Q: What does DFT-HSE06 give for a near-interface V_N in a pseudomorphic Al₀.₅Ga₀.₅N/GaN(0001) heterostructure (4.1 Å into Al₀.₅Ga₀.₅N off interface 2, where GaN presents its N face (0001̄) to Al₀.₅Ga₀.₅N, 2×Al + 2×Ga coordination) (remark: one site in one model; one charge is only metastable; this method missed its lab check)?
A: The Et − Ev (0/-1), GaN is 3.37 eV, the Ec − E(0/-1), GaN is -0.16 eV, the Et − Ev (0/-1), Al₀.₅Ga₀.₅N is 3.80 eV and the Ec − E(0/-1), Al₀.₅Ga₀.₅N is 0.35 eV.

Task: estimate the DFT-r2SCAN result for an O atom (bonded to 1 In, 1 Ga and 1 Zn; 3.00 Å from the defect) at an O vacancy (charge 0; the missing O was bonded to 3 In; nearest metals In at 1.5 Å, In at 2.2 Å, In at 2.6 Å, In at 3.5 Å and Zn at 3.5 Å) in amorphous In-Ga-Zn oxide (In:Ga:Zn = 5:1:6) (remark: such values missed their lab check; a learned potential made the glass; includes a lasting rearrangement of the glass).
Answer: C_Q(¹⁷O) 3.70 MHz and quadrupolar asymmetry 0.30